At the BEEF-vdW level, Fe5Pt3 [P4/mmm] shows a theoretical electronic band gap of 0.0 eV.

At the vdW-DF3-opt1 level, LaPtAlO6 [P312] shows a theoretical electronic band gap of 0.0 eV.

According to AM05, MnB4 [Pnnm] (+3% biaxial strain in the (100) plane) has a theoretical electronic band gap of 0.0 eV.

At the DFT (LDA) level, a freestanding sheet of WReSeS3 (+2% uniaxial strain along the shortest lattice vector) shows a theoretical electronic band gap of 0.0 eV.

According to hybrid DFT (HSE06), TiMoInC [P63mc] has a theoretical electronic band gap of 0.0 eV.

According to DFT-PBEsol, CsY5S8 [C2/m] has a theoretical electronic band gap of 2.0 eV.

According to hybrid DFT (HSE06), gamma''-NbNi3 [I4/mmm] has a theoretical electronic band gap of 0.0 eV.

According to PBEsol+DMFT, Fe2Co3Al [P-3m1] has a theoretical electronic band gap of 0.0 eV.